Simulation summary

Al2 Cu1 (I4/mcm, no. 140), freestanding 1.84-nm-thick (110)-oriented thin film, 17 atomic layers, both faces Al-terminated and cut 1.35 Å above the next Al layer, with 4.9 F atoms/nm² adsorbed in an ordered layer on the top face by DFT (r2SCAN) (remark: this method missed its lab check on elements' work functions) => work function Φ averaged over both faces 4.35 eV
atomic B adlayer on Ir(211), 1.09 nm² cell by rev-vdW-DF2 => φ (coverage 23.8 nm⁻²) 5.05 eV, mean atoms-in-molecules (Bader) net charge per adsorbate at 23.8 per square nanometre 0.10 e
AlCl adlayer on the Mo(110) surface, 1.12 nm² cell by rev-vdW-DF2 => φ (coverage 0.9 nm⁻²) 5.33 eV, mean atoms-in-molecules (Bader) net charge per adsorbate at 0.9 per square nanometre 0.31 e, φ (coverage 7.1 nm⁻²) 5.25 eV, mean atoms-in-molecules (Bader) net charge per adsorbate at 7.1 per square nanometre 0.30 e, φ (coverage 8.9 nm⁻²) 5.64 eV, mean atoms-in-molecules (Bader) net charge per adsorbate at 8.9 per square nanometre 0.36 e
W(110) substrate with a pseudomorphic Cu coating, 3 monolayers by r²SCAN+rVV10 => vacuum level relative to the Fermi level 4.59 eV, nearest-neighbor distance from the first layer to substrate W 2.58 angstrom, Bader atomic charge averaged over the first layer -0.15 e, absolute Hirshfeld spin moment per atom of the top layer 0.00 Bohr magnetons, top-layer d-band center, ε_d − E_F -2.18 eV
Al1 Ni1 (Pm-3m, no. 221), freestanding 0.43-nm-thick (100)-oriented thin film, 3 atomic layers, both faces Al-terminated by DFT (r2SCAN) (remark: this method missed its lab check on elements' work functions) => workfunction ϕ 4.13 eV
an adlayer of atomic N on Si-terminated ZrSi2(021) (axes c < a < b), 0.92 nm² cell by rev-vdW-DF2 (remark: the surface itself rearranges; lies above a mixture of thinner and denser layers in rev-vdW-DF2) => φ (coverage 16.4 nm⁻²) 5.20 eV, mean atoms-in-molecules (Bader) net charge per adsorbate at 16.4 per square nanometre -2.05 e
an adlayer of NH2 on Ru(0001), 1.02 nm² cell by rev-vdW-DF2 => φ (coverage 1.0 nm⁻²) 4.85 eV, mean atoms-in-molecules (Bader) net charge per adsorbate at 1.0 per square nanometre -0.33 e, φ (coverage 3.9 nm⁻²) 3.73 eV, mean atoms-in-molecules (Bader) net charge per adsorbate at 3.9 per square nanometre -0.35 e, φ (coverage 7.9 nm⁻²) 2.92 eV, mean atoms-in-molecules (Bader) net charge per adsorbate at 7.9 per square nanometre -0.41 e
an adlayer of atomic N on Ru/Si-terminated CsCl-type RuSi(110), 0.97 nm² cell by rev-vdW-DF2 (remark: the surface itself rearranges; lies above a mixture of thinner and denser layers in rev-vdW-DF2) => φ (coverage 10.3 nm⁻²) 6.07 eV, mean atoms-in-molecules (Bader) net charge per adsorbate at 10.3 per square nanometre -1.75 e, φ (coverage 13.4 nm⁻²) 6.00 eV, mean atoms-in-molecules (Bader) net charge per adsorbate at 13.4 per square nanometre -1.69 e
BH adlayer on the Rh(211) surface, 1.07 nm² cell by rev-vdW-DF2 => φ (coverage 11.2 nm⁻²) 5.49 eV, mean atoms-in-molecules (Bader) net charge per adsorbate at 11.2 per square nanometre 0.17 e, φ (coverage 16.9 nm⁻²) 5.20 eV, mean atoms-in-molecules (Bader) net charge per adsorbate at 16.9 per square nanometre 0.17 e, φ (coverage 18.7 nm⁻²) 5.12 eV, mean atoms-in-molecules (Bader) net charge per adsorbate at 18.7 per square nanometre 0.15 e
Ag (Fm-3m, no. 225), free-standing [111] NW (diameter 0.47 nm), 7 atoms per repeat by DFT (r2SCAN) (remark: this method missed its lab check on elements' work functions; magnetic here, unlike the bulk, perhaps spuriously) => workfunction ϕ 4.46 eV
Co1 Si1 (P213, no. 198), freestanding 1.1-nm-thick (100)-oriented thin film, 20 atomic layers, both faces Co/Si-terminated and cut 0.87 Å above the next Co/Si layer, with 5.2 F atoms/nm² adsorbed in an ordered layer on the top face by PBEsol on rescaled r²SCAN geometries (remark: this method missed its lab check on elements' work functions) => work function Φ averaged over both faces 5.33 eV
Al (Fm-3m, no. 225), free-standing [110] NW (diameter 1.47 nm), 30 atoms per repeat by DFT (r2SCAN) (remark: this method missed its lab check on elements' work functions) => workfunction ϕ 4.22 eV